DFT results

According to DFT-HSE06, Nb atom occupying the N lattice site of a freestanding h-BN single layer (remark: the conduction band edge is a weakly bound state; such values missed their lab check) has a (+2/+1) double donor level below the conduction band of 6.92 eV.
At the HSE06 (relaxed in HSE06) level, H_i defect in amorphous In-Sn oxide, cation ratio In:Sn = 5:1 (model 2 (155 atoms/cell)) (remark: a learned potential made the glass; not checked against measurements; the RPA puts such levels lower in energy; corrected for the glass's own relaxation) shows an E_c − E(+1/-1) between the ground-state sites of the two charge states (q = -1: hydride only) of -1.34 eV and a thermodynamic (+1/-1) level measured downwards from the conduction band minimum, with the site optimized separately for each charge state of -1.00 eV.